Calculated properties

When the (010) face of monoclinic ordered Hf0.5Zr0.5O2 in P2_1/c (7.3 Å thick layer) is calculated with SevenNet-0+D3(BJ) (machine-learned potential), the surface energy is 1.50 J/m².